With PBE, we obtain for trigonal LiPd2Ga2 (space group P-3m1) a formation energy of -0.55 eV per atom. Calculations on tetragonal IrPt2Be2Zn (space group P4/mmm) with PBEsol yield a formation energy of -0.63 eV per atom. Calculations on hexagonal SrCuAs (space group P6_3/mmc) with HSE06 yield a formation energy of -0.94 eV per atom. Calculations on monoclinic KInGe2O6 (space group C2/c) with r2SCAN yield a formation energy of -1.91 eV per atom. With r2SCAN, we obtain for trigonal Ba9Nb2O8(PO4)4 (space group P-3m1) a formation energy of -3.13 eV per atom. With r2SCAN+rVV10, we obtain for orthorhombic AgPO3 (silver metaphosphate) (space group P2_12_12_1) a formation energy of -1.69 eV per atom. With r2SCAN+rVV10, we obtain for tetragonal KSrTaO4 (space group P4/nmm) a formation energy of -3.06 eV per atom. With r2SCAN, we obtain for hexagonal LiMg2Au (space group P6_3/mmc) a formation energy of -0.40 eV per atom.